r2SCAN+rVV10 gives an Al atom (bonded to 3 N) of gaseous tris(dimethylamido)aluminium (Al(NMe2)3) (free molecule) an interatomic distance between bonded Al and N atoms of 1.78 Å.

PBEsol ΔSCF on r2SCAN+rVV10 geometries predicts that an N atom (bonded to 2 C and Ta; one of 5 alike) of intact adsorbed Ta(NMe2)5 on hydroxylated m-HfO₂(1̄11) slab with 2.3 singly coordinated and 2.3 bridge-bonded OH groups per nm² of surface (adsorbate coverage of 0.76 per nm²) (remark: not checked against measurements; at best metastable, as a reacted form is lower) has a core-level N 1s binding-energy shift (relative to N bonded to 2 C and Ta in gaseous Ta(NMe2)5, 1.45, 1.45 and 2.04 Å from its heavy neighbours) of -0.68 eV.